DFT results

crystal	symmetry	system	method	remark	substitution energy [eV]
tetragonal YbCoIn$_{5}$	P4/mmm	Sn$_\text{In}$ (12-fold site), substituted fraction x = 1/20	r2SCAN	-	-0.06
kesterite Cu2ZnGeS4	I-4	In substituting for Zn, 1 in 4	PET-OMAD-S (machine-learned potential)	-	1.03
hexagonal ScNbC$_{2}$	P6$_{3}$/mmc	La$_\text{Sc}$, substituted fraction x = 1/8	PBEsol	-	2.98
tetragonal TaRuRhGa	I$\bar{4}$m2	Zn$_\text{Ga}$, substituted fraction x = 1/8	PET-OMat-S (machine-learned potential)	-	0.27
trigonal YbRh$_{6}$P$_{4}$	P3	S$_\text{P}$ (9-fold site), substituted fraction x = 1/12	r2SCAN	-	1.80
Cs2NaLiTe2	P-4m2	Br substituting for Te, 1 in 8	PET-OMAD-S (machine-learned potential)	-	-0.85
LiAlO2	I41/amd	Hg substituting for Al, 1 in 10	vdW-DF-cx	doubtful: it includes the strain energy of another functional's geometry	9.17
cubic Laves phase YbCo$_{2}$	-	Ni$_\text{Co}$, substituted fraction x = 1/16	PBEsol	doubtful	-0.26
monoclinic BaAu$_{3}$Si	P2$_{1}$/m	As$_\text{Si}$, substituted fraction x = 1/6	PBEsol	-	0.30
L1₂-ordered Pt$_{3}$Ag	-	Rh$_\text{Ag}$, substituted fraction x = 1/8	HSE06	-	-0.14
monoclinic Ag$_{2}$SiTe$_{3}$	Cm	Pb$_\text{Ag}$, substituted fraction x = 1/12	r2SCAN+rVV10+SOC	doubtful: it includes the strain energy of another functional's geometry	0.59
W3MoS3Se5	Pm	Fe substituting for Mo, 1 in 4	MACE-MPA-0 (machine-learned potential)	doubtful: it includes the strain energy of another functional's geometry	2.03
Cd6STe5	C222	As substituting for Te (site 1 of 3), 1 in 20	r2SCAN	doubtful: a missing or small moment may come from starting with too little spin, or none	1.67
monoclinic CsCdInP$_{2}$	C2/m	Si$_\text{P}$ (3-fold site), substituted fraction x = 1/12	PBEsol	-	1.72
TlSe-type In$_{0.5}$Ga$_{0.5}$Te	-	Be$_\text{Ga}$, substituted fraction x = 1/8	r2SCAN	-	0.54
HfZr3Sb2As2	P3m1	Zn substituting for As (next to 6 Zr), 1 in 8	PBEsol	-	2.76
Hf5S4Se6	P-1	As substituting for S (site 2 of 2), 1 in 8	r2SCAN+D3(BJ)	-	2.92
hexagonal GST-147	-	Pd$_\text{Ge}$, substituted fraction x = 1/4	LDA	doubtful: it includes the strain energy of another functional's geometry	-0.07
orthorhombic Cd$_{2}$HgS$_{2}$Se	Imm2	Cl$_\text{Se}$, substituted fraction x = 1/5	r2SCAN+D3(BJ)	doubtful: it includes the strain energy of another functional's geometry	-0.02
rhombohedral Ga$_{2}$AlB$_{2}$As$_{5}$	R3m	Sn$_\text{Ga}$ (site 2 of 2), substituted fraction x = 1/6	r2SCAN+D3(BJ)	doubtful: it includes the strain energy of another functional's geometry	1.97
tetragonal CaCu$_{2}$P$_{2}$	I4/mmm	Cl$_\text{P}$, substituted fraction x = 1/18	r2SCAN	-	-0.18
trigonal ScAgGa	P31m	Au$_\text{Ag}$ (next to 3 Ga and 6 Sc), substituted fraction x = 1/9	MACE-MPA-0 (machine-learned potential)	-	-1.07
tetragonal Ta$_{6}$VRu	I4/mmm	Cu$_\text{Ru}$, substituted fraction x = 1/4	HSE06	-	2.46
tetragonal Cd$_{6}$S$_{5}$Se	P$\bar{4}$m2	In$_\text{Cd}$ (site 1 of 3), substituted fraction x = 1/12	HSE06	doubtful: it includes the strain energy of another functional's geometry	1.16
Zr2NiCu3Si4	P-4m2	Ag substituting for Cu (site 1 of 3), 1 in 12	HSE06	-	1.39
trigonal Hf$_{2}$ZrTi$_{3}$N$_{6}$	P3m1	Ta$_\text{Hf}$ (site 2 of 2), substituted fraction x = 1/8	r2SCAN	doubtful	1.01
LaNiN	P42/mmc	P substituting for N, 1 in 8	r2SCAN+rVV10	-	1.25
rhombohedral Nb$_{2}$V$_{2}$C$_{3}$	R3m	Ta$_\text{Nb}$ (6-fold site), substituted fraction x = 1/8	SevenNet-l3i5 (machine-learned potential)	-	-0.29
tetragonal ordered Ta$_{0.5}$Nb$_{0.5}$Mo$_{3}$	P4/mmm	Hf$_\text{Nb}$, substituted fraction x = 1/4	r2SCAN+rVV10	-	0.23
1T-vanadium disulfide	P$\bar{3}$m1	Te$_\text{V}$, substituted fraction x = 1/9	rVV10	-	3.35
pyrite-type lead dioxide	-	Bi$_\text{Pb}$, substituted fraction x = 1/16	vdW-DF-cx	doubtful: it includes the strain energy of another functional's geometry	-0.83
rhombohedral Pb$_{2}$AsI	R3m	Sn$_\text{As}$, substituted fraction x = 1/7	PET-OMat-S (machine-learned potential)	-	0.75